Computed values

a-SiO₂ with a surface OH coverage of 4.1 per nm², reaction [C2H2O2]H* + RuO4 → [C2H2O2]ORuO2(OH)* at a full inhibitor layer of acetic acid (bound by AcOH + OH* → C2H3O2* + H2O; 3.4 per nm²), supercell area 1.45 nm², p_gas = 10 Pa | transition-state theory on rev-vdW-DF2//r2SCAN+rVV10 (remark: not checked against measurements; one patch of a glass that a learned potential made; the slab has a lower form; with estimated vibrations) | lg(r_net / s⁻¹) per site, competing pathways excluded, T = 150 °C: -10.8 | lg(r_net / s⁻¹) per site, competing pathways excluded, T = 250 °C: -8.8 | lg(r_net / s⁻¹) per site, competing pathways excluded, T = 350 °C: -7.4
clean (0001) surface of ruthenium, reaction Ru(tmm)(CO)3 → Ru(tmm)(CO)3* (between the inhibitors; Ru(tmm)(CO)3 = tricarbonyl(trimethylenemethane)ruthenium) at a full inhibitor layer of 1,2,4-triazole (bound by triazole → C2H3N3*; 3.8 per nm²), less one molecule per cell,, supercell area 1.57 nm², p_gas = 10 Pa | transition-state theory on r2SCAN+rVV10 (remark: not checked against measurements; from a constrained structure, not a true saddle; the inhibitors move aside, over an unknown barrier; the top may be a constrained point on the way into the layer; with estimated vibrations) | lg(r_net / s⁻¹) per site, competing pathways excluded, T = 150 °C: 4.2 | lg(r_net / s⁻¹) per site, competing pathways excluded, T = 250 °C: 4.2 | lg(r_net / s⁻¹) per site, competing pathways excluded, T = 350 °C: 4.1
amorphous Si3N4 with 4.3 NH2 and 4.3 NH per nm², reaction N-[C2H6ClSi]* + HfCl4 → N-HfCl3* + [C2H6ClSi]Cl at a full inhibitor layer of dichlorodimethylsilane (bound by SiMe2Cl2 + H* → SiC2H6Cl* + HCl; 2.6 per nm²), 1.16 nm² cell, gas at 10 Pa | transition-state theory on optB88-vdW//r2SCAN+rVV10 (remark: not checked against measurements; a higher saddle may lie on the way; its edge-sharing tetrahedra may be unusually reactive; one patch of a glass that a learned potential made; the slab has a lower form; with estimated vibrations) | lg(r_net / s⁻¹) per site, competing pathways excluded, T = 150 °C: -31.8 | lg(r_net / s⁻¹) per site, competing pathways excluded, T = 250 °C: -26.2 | lg(r_net / s⁻¹) per site, competing pathways excluded, T = 350 °C: -22.4
a-Al₂O₃ with a surface OH coverage of 7.2 per nm², reaction O-H* + MoO2Cl2 → O-MoO2Cl* + HCl at a full inhibitor layer of (dimethylamino)trimethylsilane (bound by SiMe3(NMe2) + H* → SiC3H9* + C2H7N; 2.7 per nm²), less one molecule per cell,, supercell area 1.11 nm², p_gas = 10 Pa | transition-state theory on r2SCAN+rVV10 (remark: not checked against measurements; one patch of a glass that a learned potential made; the slab has a lower form; with estimated vibrations) | lg(r_net / s⁻¹) per site, competing pathways excluded, T = 250 °C: 4.2 | lg(r_net / s⁻¹) per site, competing pathways excluded, T = 400 °C: 4.1 | lg(r_net / s⁻¹) per site, competing pathways excluded, T = 550 °C: 3.9
clean (110) surface of tungsten, reaction Mo(NtBu)2(NMe2)2 → Mo(NtBu)2(NMe2)* + NMe2* (Mo(NtBu)2(NMe2)2 = bis(tert-butylimido)bis(dimethylamido)molybdenum) at a full inhibitor layer of butylphosphonic acid (bound by BuPO3H2 → PC4H10O3* + ½ H2; 5.4 per nm²), less one molecule per cell,, supercell area 1.48 nm², p_gas = 10 Pa | transition-state theory on optB88-vdW//r2SCAN+rVV10 (remark: not checked against measurements; from a constrained structure, not a true saddle; its electronic state is in doubt; the final products' energy is unknown; the inhibitors move aside, over an unknown barrier; the reference layer relaxed to a lower form; with estimated vibrations) | lg(r_net / s⁻¹) per site, competing pathways excluded, T = 150 °C: -106.4 | lg(r_net / s⁻¹) per site, competing pathways excluded, T = 250 °C: -87.3 | lg(r_net / s⁻¹) per site, competing pathways excluded, T = 350 °C: -74.3